Calculations on initially bare monoclinic ZrO2(-111), after adsorbing 6.8 HF per nm² (1.33 nm² cell) with r²SCAN+rVV10 (remark: a rebuilt layer, which a real surface needn't reach; from a provisional projection) yield a mean ICOHP of the intact back bonds to O before the modification (surface Zr bonded to 1 F of the added atoms) of -3.97 eV and a mean ICOHP of the intact back bonds to O after the modification (surface Zr bonded to 1 F of the added atoms) of -3.97 eV.